{"formula": "CsPo", "sg": "Pbam", "case": "+1% biaxial strain in the (001) plane", "xc": "HSE", "cell volume per atom [Å³ per atom]": 50}
{"formula": "Hf4CrC2N3", "sg": "I4mm", "xc": "r²SCAN", "remark": "not the ground state", "cell volume per atom [Å³ per atom]": 12}
{"formula": "Nb₂W₂CN₂", "sg": "No. 44", "xc": "SevenNet-0 (machine-learned potential)", "cell volume per atom [Å³ per atom]": 12}
{"formula": "ZrCrIr₆", "sg": "No. 123", "xc": "GGA-PBEsol", "cell volume per atom [Å³ per atom]": 14}
{"formula": "LiNa₂F₆", "sg": "No. 150", "xc": "r²SCAN", "cell volume per atom [Å³ per atom]": 11}
{"formula": "V3Mn4Ga", "sg": "R-3m", "xc": "r²SCAN", "remark": "doubtful", "cell volume per atom [Å³ per atom]": 14}
{"formula": "Ca6In2O", "sg": "Fm-3m", "case": "-1% biaxial strain in the (110) plane", "xc": "HSE", "cell volume per atom [Å³ per atom]": 27}
{"formula": "CaIn₂Sb", "sg": "No. 123", "xc": "GGA-PBEsol", "cell volume per atom [Å³ per atom]": 26}